First-principles data

formula  space group  system  functional  remark  phonon thermal conductivity at 200 K [W m-1 K-1]  phonon thermal conductivity at 400 K [W m-1 K-1]  phonon thermal conductivity at 600 K [W m-1 K-1]
gallium antimonide  -  point defect H_Sb, neutral, H relaxed off the site, like an interstitial beside a vacancy, 1e20 defects/cm³  PBEsol (partly with r2SCAN force constants) + T-matrix and Boltzmann transport  the same calculation in r2SCAN missed its lab check; from a small supercell, whose images affect the defect strongly; the host's gap nearly or wholly closes in this functional; rough, as an atom is too loosely held to be harmonic  8.68  5.83  4.46
β-Ga2O3  C2/m  interstitial C, charge +4, no free-carrier scattering, 1e20 defects/cm³, averaged over directions  PBEsol (partly with r2SCAN force constants) + T-matrix and Boltzmann transport  the same calculation in r2SCAN missed its lab check on dopants that give free carriers; the defect's scattering is probably a little low; rough, as a distortion around the defect is nearly unstable  11.3  7.23  5.45
zinc oxide  -  point defect Cr_Zn, charge +1, 3 unpaired electrons, no free-carrier scattering, 1e20 defects/cm³, averaged over directions  PBEsol (partly with r2SCAN force constants) + T-matrix and Boltzmann transport  the same calculation in r2SCAN missed its lab check on dopants that give free carriers; the defect's scattering is probably a little low; leaves out scattering by the defect's spin or reorientation; the force constants are rough; sensitive to a small gap between the defect's levels  41.2  22.0  14.7
β-silicon nitride  -  point defect P_N, 6h N site, charge -2, P relaxed off the site, no free-carrier scattering, 1e20 defects/cm³, averaged over directions  r2SCAN + T-matrix and Boltzmann transport  this method missed its lab check on dopants that give free carriers; the defect's scattering is probably a little low; this method makes the pure crystal's conductivity far too high  120  63.5  45.9